First-principles data

Crystal & System & Theory & Remark & Result \\
\hline
gaseous HfI3 & N₂ bath gas at 100 Pa, reactant at 10 Pa & unimolecular rate theory on ωB97M-V//PBE0-D3(BJ) & this method missed its lab check on main-group rates; spin-contaminated & log10 of an upper bound on the total one-step unimolecular decomposition rate in s⁻¹ at 100 °C -31.5; log10 of an upper bound on the total one-step unimolecular decomposition rate in s⁻¹ at 200 °C -22.2; log10 of an upper bound on the total one-step unimolecular decomposition rate in s⁻¹ at 300 °C -16.3; log10 of an upper bound on the total one-step unimolecular decomposition rate in s⁻¹ at 400 °C -12.2 \\
gaseous cyclo[CH2CH2CHCHCHCHCHCH] & N₂ bath gas at 100 Pa, reactant at 10 Pa & unimolecular rate theory on CCSD(T)//PBE0-D3(BJ) & the same calculation in ωB97M-V missed its lab check on main-group rates; faster routes may be missing & log10 of an upper bound on the total one-step unimolecular decomposition rate in s⁻¹ at 100 °C -18.0; log10 of an upper bound on the total one-step unimolecular decomposition rate in s⁻¹ at 200 °C -10.7; log10 of an upper bound on the total one-step unimolecular decomposition rate in s⁻¹ at 300 °C -5.9; log10 of an upper bound on the total one-step unimolecular decomposition rate in s⁻¹ at 400 °C -2.5; lower bound on decomposition temperature T_dec, defined by a total one-step unimolecular rate of 0.01 s⁻¹ 415 °C \\